Simulation summary

Crystal; Symmetry; Functional; Calculated minimum direct band gap [eV]
Na3RhTe6; R-3c, No. 167; DFT-HSE06; 0.89
Y5Re2O12; C2/m, No. 12; DFT-r2SCAN; 0.17